Sc2PtZn (Fm-3m), (110) surface, ending in Sc2PtZn over Sc2PtZn by DFT-r2SCAN → surface energy 1.32 J/m²
Cr7(PO4)6 (#2), (010) face, O (out of CrO3) termination above CrO2 (out of CrO3) and P by r2SCAN+U → surface energy 0.93 J/m²